Simulation summary

r2SCAN+D3(BJ) gives a free-standing 2D crystal of ZrSnTe4 (P2/m) (2-layer stack) a calculated VBM–CBM gap of 0.0 eV.
PBEsol gives Au7CdInGa2 (C2) a calculated VBM–CBM gap of 0.0 eV.
HSE06 predicts that Ca3Ni2Ga4(010) surface (C2/m) (thickness t = 6.4 Å) has a calculated VBM–CBM gap of 0.0 eV.
HSE06 gives MgMn2Rh3 (P4/mmm) a calculated VBM–CBM gap of 0.0 eV.
rVV10 gives Sb2AsSe2 (C2/m) a calculated VBM–CBM gap of 0.0 eV.
r²SCAN gives RuIr(110) surface (I4_1/amd) (thickness t = 5.4 Å) a calculated VBM–CBM gap of 0.0 eV.
HSE06 gives SrCaMgP2 (Cmc2_1) a calculated VBM–CBM gap of 1.9 eV.
HSE12 predicts that BiIn3Se6(010) surface (P2_1/m) (thickness t = 8.3 Å) has a calculated VBM–CBM gap of 2.7 eV.
HISS predicts that CsFe2Sb2 (I4/mmm) has a calculated VBM–CBM gap of 0.0 eV.
HISS+SOC predicts that HfNi2Cu (I4/mmm) has a calculated VBM–CBM gap of 0.0 eV.
HSE06 gives the (110) surface of Mg3PdAu (Cmcm) (9.0 Å film) a calculated VBM–CBM gap of 0.0 eV.
HSE06 predicts that Ca2CdSb2(010) surface (Pnma) (thickness t = 9.2 Å) has a calculated VBM–CBM gap of 1.0 eV.
BEEF-vdW predicts that Y4CoPd (C2/c) has a calculated VBM–CBM gap of 0.0 eV.
HSE06 predicts that AlB2N2P (I-4m2) has a calculated VBM–CBM gap of 2.2 eV.
PBEsol gives VAu(100) surface (P2_1/m) (thickness t = 10.9 Å) a calculated VBM–CBM gap of 0.0 eV.
HSE06 gives CeCu2Si2(100) surface (I4/mmm) (thickness t = 8.1 Å) a calculated VBM–CBM gap of 0.0 eV. Experiment gives bulk CeCu2Si2 (I4/mmm) a band gap of 0 eV (a metal, no gap).
HSE06 gives Ta3Nb8(001) surface (C2/m) (thickness t = 12.4 Å) a calculated VBM–CBM gap of 0.0 eV.
DD-r2SCANH gives SrMgP2O7 (C2) a calculated VBM–CBM gap of 9.2 eV.
PBEsol gives the (010) surface of NaLiTe (Pnma) (4.6 Å film) a calculated VBM–CBM gap of 2.0 eV.
HISS gives Ag2Cu4BiAsSe8 (Amm2) (remark: doubtful) a calculated VBM–CBM gap of 0.4 eV.
HSE06 predicts that GaB4As5(100) surface (Imm2) (thickness t = 5.2 Å) has a calculated VBM–CBM gap of 0.3 eV.
B1WC gives ordered Zn0.5Cd0.5O (Cm) a calculated VBM–CBM gap of 1.3 eV.
GW (G0W0@r2SCAN) predicts that rock-salt KBr(001) surface (Fm-3m) (thickness t = 19.7 Å) (remark: doubtful) has a calculated VBM–CBM gap of 7.4 eV. Experiment gives bulk KBr (rock-salt, Fm-3m) a band gap of 7.5 eV (approximate).
r2SCAN+D3(BJ)+SOC predicts that a sheet of Hf2PtSe3Te3 (Cm) (1 layer) (remark: doubtful: the cells may differ in a second way, such as a distortion that only some of them made, so their differences needn't come from the stated change) has a calculated VBM–CBM gap of 0.3 eV.
HSE06 gives Ti4Mo3 (R-3m) a calculated VBM–CBM gap of 0.0 eV.
AM05 gives Cu2SnS3(100) surface (Cmc2_1) (thickness t = 5.7 Å) a calculated VBM–CBM gap of 1.0 eV.
HSE03 predicts that In2GaAlS6(110) surface (C2/c) (thickness t = 8.3 Å) has a calculated VBM–CBM gap of 2.6 eV.
HSE06 gives Ta4Mn5NbNi2 (C2/m) a calculated VBM–CBM gap of 0.0 eV.
HSE06 gives Nb6VPd(100) surface (I4/mmm) (thickness t = 9.1 Å) a calculated VBM–CBM gap of 0.0 eV.
HSE06 predicts that Sc4Ru3Ga (R-3m) has a calculated VBM–CBM gap of 0.0 eV.
optB86b-vdW gives the (010) surface of Ag3BiTe4 (Pmn21) (15.5 Å film) a calculated VBM–CBM gap of 0.0 eV.
HSE06 gives PbSnSSe(010) surface (Cm) (thickness t = 6.3 Å) a calculated VBM–CBM gap of 0.9 eV.